Computed values

Q: What does HSE give for trigonal Li23N23Zr12 (space group P31m, No. 157)?
A: The calculated band gap is 1.60 eV.

Q: What does r²SCAN give for FeTa2N3 (space group P63/mmc)?
A: The calculated band gap is 0.00 eV.

Q: What does r²SCAN give for tetragonal NiSn3Y (space group I4/mmm, No. 139)?
A: The calculated band gap is 0.00 eV.

Q: What does HSE give for cubic Al3GaSb4 (space group P-43m, No. 215)?
A: The calculated band gap is 1.12 eV.

Q: What does r2SCAN+rVV10 give for VGa2Al (space group I4/mmm)?
A: The calculated band gap is 0.00 eV.

Task: estimate the HSE result for tetragonal Cu4GeO4 (space group I-4m2, No. 119).
Answer: calculated band gap 2.04 eV

Task: estimate the HSE result for SrCa2Pb4S7 (space group P1).
Answer: calculated band gap 2.35 eV

Task: estimate the DD-r2SCANH with spin-orbit coupling result for K2Pb2Ti2O7 (space group P-3).
Answer: calculated band gap 5.10 eV

Task: estimate the HSE result for CsYSe2 (space group P63/mmc).
Answer: calculated band gap 2.74 eV

Task: estimate the HSE result for monoclinic Mg2RuSi2 (space group C2/m, No. 12).
Answer: calculated band gap 0.00 eV

Task: estimate the HSE result for tetragonal GeP3Si2 (space group P4/m, No. 83).
Answer: calculated band gap 1.80 eV

Task: estimate the r²SCAN result for rhombohedral La12NaO24Sn2V (space group R3, No. 146).
Answer: calculated band gap 1.05 eV